DFT results

[r2SCAN meta-GGA] P₂Pd₂Ta (P3̄m1): D_calc = 9.638 g cm⁻³, average nearest-neighbor distance = 2.399 Å, cell parameter a = 3.885 Å, cell parameter along the c axis = 6.006 Å, mean bond length between the Ta site and its 6 nearest neighbours = 2.643 Å
[r2SCAN meta-GGA] NiRhSr (Imma): D_calc = 7.785 g cm⁻³, average nearest-neighbor distance = 2.784 Å, cell parameter a = 5.232 Å, cell parameter along the b axis = 5.454 Å, cell parameter along the c axis = 7.451 Å, mean bond length between the Rh site and its 6 nearest neighbours = 2.678 Å
[r2SCAN meta-GGA] Hf₂N₆TaV₃ (R32): D_calc = 10.81 g cm⁻³, average nearest-neighbor distance = 2.119 Å, cell parameter a = 5.068 Å, cell parameter along the c axis = 16.06 Å, mean bond length between the V site and its 6 nearest neighbours = 2.099 Å
[r2SCAN meta-GGA] Mo₃Rh (Pm3̄n): D_calc = 10.63 g cm⁻³, average nearest-neighbor distance = 2.554 Å, cell parameter a = 4.961 Å, mean bond length between the Mo site and its 14 nearest neighbours = 2.883 Å